| compound | space group | functional | result |
|---|---|---|---|
| WMoN4 | P21 | r2SCAN | net magnetization 0.00 μB per atom |
| (213̄1)-oriented Ba₆SrI₁₄ surface | R3̄ | r2SCAN | γ_surf 0.14 J/m2 |